First-principles data

Q: What does HSE06 give for an O vacancy with 2 N in place of 2 O beside it near the interface of amorphous HfO2 on amorphous In2O3 (1.3 Å into the amorphous In2O3 from interface 1) (remark: one site in one model; this method missed its lab check)?
A: The isotropic N-14 hyperfine coupling constant of the atom with the largest spin density, charge state +3 is 25.1 MHz.

Task: estimate the HSE06 result for V_O–N complex near the a-Al₂O₃/a-InGa₃Zn₂O₈ interface (4.9 angstroms inside the InGa₃Zn₂O₈ (amorphous) from interface 1) (remark: one site in one model; this method missed its lab check).
Answer: isotropic N-14 hyperfine coupling constant of the atom with the largest spin density, charge state +2 30.8 MHz

Q: What does HSE06 give for a dangling bond on an N atom bonded to two Si, near Si₃N₄/polar-GaN interfaces (depth 3.3 Å in a-Si₃N₄ from interface 1 with the Ga face (0001) of GaN) (remark: one site in one model; this method missed its lab check)?
A: The isotropic N-14 hyperfine coupling constant of the atom with the largest spin density, charge state 0 is 25.2 MHz.

Task: estimate the HSE06 result for a Ga vacancy near the interface of Al2O3 on GaN(0001) (d = 3.4 Å from interface 1 into GaN, (0001) Ga-face of GaN abutting Al₂O₃, NN: 4 N) (remark: one site in one model; this method missed its lab check).
Answer: isotropic N-14 hyperfine coupling constant of the atom with the largest spin density, charge state 0 10.7 MHz

Q: What does HSE06 give for a V_O complex with 2 N replacing 2 neighboring O, near the a-Al₂O₃/a-InGaZnO₄ interface (0.6 angstroms inside the Al₂O₃ (amorphous) from interface 1) (remark: one site in one model; this method missed its lab check)?
A: The isotropic N-14 hyperfine coupling constant of the atom with the largest spin density, charge state +3 is 27.7 MHz.

Task: estimate the HSE06 result for the N-for-O substitution with H introduced near the bixbyite In₂O₃(001)/amorphous Al₂O₃ heterointerface (located in bixbyite-type In₂O₃ at a distance of 0.1 Å from interface 1) (remark: one site in one model; the passivant doesn't stay bonded at the defect; this method missed its lab check).
Answer: isotropic N-14 hyperfine coupling constant of the atom with the largest spin density, charge state +1 31.1 MHz

Q: What does HSE06 give for V_O–N complex near the a-HfO₂/a-In₃GaZn₂O₈ interface (2.9 angstroms inside the In₃GaZn₂O₈ (amorphous) from interface 1) (remark: one site in one model; this method missed its lab check)?
A: The isotropic N-14 hyperfine coupling constant of the atom with the largest spin density, charge state +3 is 22.5 MHz.

Q: What does HSE06 give for the nitrogen dangling bond with two Si back-bond neighbors near the interface between nitrided SiO₂ and Si(001) (2.0 angstroms inside the SiO₂ (amorphous) from interface 2) (remark: one site in one model; this method missed its lab check)?
A: The isotropic N-14 hyperfine coupling constant of the atom with the largest spin density, charge state 0 is 24.8 MHz.